{"formula": "W3Mo4", "sg": "Fmm2", "case": "uniaxially strained by -0.8% along [001]", "xc": "r2SCAN", "volume [Å3/atom]": 15.8}